{"formula": "cubic perovskite AlYO3", "xc": "MACE-MPA-0 (machine-learned potential)", "bulk elastic modulus [GPa]": 191, "measured": "AlYO3 (Pnma): bulk modulus 200.4 GPa"}
{"formula": "Li", "sg": "Im-3m, #229", "xc": "r2SCAN", "bulk elastic modulus [GPa]": 13, "measured": "bulk modulus 11.5 GPa (compressibility)"}
{"formula": "AlGaP2", "sg": "P3m1, #156", "case": "same cell size and shape as GaAlAs2", "xc": "PBEsol", "bulk elastic modulus [GPa]": 50}
{"formula": "NbMnP2", "sg": "P-3m1, #164", "xc": "PET-OMat-S (machine-learned potential)", "bulk elastic modulus [GPa]": 140}
{"formula": "Ga4AsN3", "sg": "P-43m, #215", "xc": "PET-OMAD-S (machine-learned potential)", "bulk elastic modulus [GPa]": 133}
{"formula": "AlIn2GaAs2Bi2", "sg": "Pmm2, #25", "xc": "PET-MAD-S 1.6 (machine-learned potential)", "bulk elastic modulus [GPa]": 47}
{"formula": "Ni2CoFe2", "sg": "R-3m, #166", "xc": "EAM (force field)", "bulk elastic modulus [GPa]": 153}
{"formula": "Hg2PBr", "sg": "R3m, #160", "xc": "SevenNet-l3i5 (machine-learned potential)", "bulk elastic modulus [GPa]": 11}